Computed values

SiBr2Cl* → SiBrCl* + Br* on the Si-terminated Mo3Si(110) surface | rev-vdW-DF2 | TS Si···Br distance (bond cleavage): 3.11 Å | TS imaginary mode frequency with a frozen slab (absolute value): 75 cm^-1 | total net Bader charge of the adsorbed species in the TS geometry: -0.57 e | ZPE correction to E_a,fwd: -0.01 eV